Simulation summary

Compound & Space group & System & Method & Remark & Result \\
\hline
4H-SiC & - & complex formed by the F interstitial and Si-site vanadium, 4H polytype, charge -1, spin 1/2, on the hexagonal site of Si, about Cs symmetry, nucleus: Si with 4 C at 1.89 to 1.91 Å, 3.11 Å from the atom with the most spin, mean of 2 alike & HSE06 & a mean over unlike nuclei or directions & net spin within the atom's Voronoi cell 0.004 electrons; s-projected spin magnetization within the atom's PAW sphere 0.001 electrons; p-projected spin magnetization within the atom's PAW sphere 0.002 electrons \\
monoclinic HfO$_{2}$ & - & Cu$_{i}$-Si$_{Hf}$ associate, charge +2, spin 1/2, about C1 symmetry, nucleus: Si with 5 O at 1.65 to 1.84 Å and 1 Cu at 2.52 Å, part of the defect, 2.52 Å from the atom with the most spin & DD-PBE0 on HSE06 geometries & - & net spin within the atom's Voronoi cell -0.004 electrons \\
hexagonal La2O3 & P-3m1 & Bi on La's site, charge +1, spin 1/2, about C3v symmetry, nucleus: La with 7 O at 2.35 to 2.71 Å, 2.48 Å from the atom with the most spin, mean of 6 alike & r2SCAN on HSE06 geometries & this charge is never the stable one & net spin within the atom's Voronoi cell 0.001 electrons \\